Simulation summary

PET-MAD-S 1.6 (machine-learned potential) predicts that L11 PtCu [R-3m] has an atomic volume of 13.6 Å³ per atom.